{"compound": "ordered SnPbS₀.₅SeTe₀.₅", "space_group": "Pmmm", "method": "PBEsol", "heat of formation [eV per atom]": -0.43}
{"compound": "ZrMo2WTe8", "space_group": "Pm", "method": "optB88-vdW", "remark": "doubtful: it includes the strain energy of another functional's geometry", "heat of formation [eV per atom]": -0.24}
{"compound": "Fe2O3", "space_group": "R-3c", "system": "(0001) surface, 6.6 Å film", "method": "PBE", "net spin moment [μ_B/atom]": 0.94}
{"compound": "GeSiN₂O", "space_group": "Cm", "system": "Bi_Ge defect, 25% Bi doping", "method": "PBE", "a [Å]": 5.673, "lattice constant b [Å]": 9.396, "lattice parameter c [Å]": 5.099, "average distance from the dopant site to its 4 nearest neighbors [Å]": 2.185, "ΔV/V (per-atom volumes) [%]": 3.637}
{"compound": "ordered Ge₀.₅Si₂.₅N₄", "space_group": "I4̄", "system": "C_N defect (next to 1 Ge and 2 Si), 1/16 substitution", "method": "PBE+D3(BJ)", "net magnetic moment of the simulation cell (spin only) [μ_B]": 1, "largest local magnetic moment (spin contribution) [μ_B]": 0.521}
{"compound": "ordered Sr₀.₅Ca₀.₅TiO₃ (100)", "space_group": "I4̄2m", "system": "8.2-Å-thick slab", "method": "PBEsol", "remark": "doubtful: it includes the strain energy of another functional's geometry", "specific surface energy [J m⁻²]": 1.19}
{"compound": "TaNb2Ru9", "space_group": "P4/mmm", "system": "neutral Ta-on-Nb antisite, 24-atom cell", "method": "PBE", "density of electronic states g(E) within roughly 0.4 eV on either side of the Fermi level [states/eV per atom]": 1.141}
{"compound": "ordered Sn₀.₅Si₁.₅Ge₃Pb", "space_group": "P31m", "method": "r²SCAN", "heat of formation [eV per atom]": 0.21}
{"compound": "β-FeB", "system": "Co_Fe defect, 6.25% Co doping", "method": "PBE", "a [Å]": 5.392, "lattice constant b [Å]": 2.954, "lattice parameter c [Å]": 3.987, "average distance from the dopant site to its 7 nearest neighbors [Å]": 2.121, "ΔV/V (per-atom volumes) [%]": -0.103}
{"compound": "ordered LiTa₀.₅Nb₀.₅O₃", "space_group": "R3", "system": "Ta_Li⁰ defect (site 2 of 2), 40-atom supercell", "method": "PBEsol", "remark": "doubtful", "largest local magnetic moment (spin contribution) [μ_B]": 0.261}
{"compound": "LiSbTiSnO₆", "space_group": "R3", "method": "PBE0", "remark": "doubtful: it includes the strain energy of another functional's geometry", "excess enthalpy over a mechanical mixture of R3 LiSbSn₂O₆ and R3 LiSbTi₂O₆ [meV atom⁻¹]": 23.82}
{"compound": "BiSb₅Te₉", "space_group": "Cm", "system": "freestanding sheet, 2 ML", "method": "rev-vdW-DF2", "ionization energy [eV]": 5.01}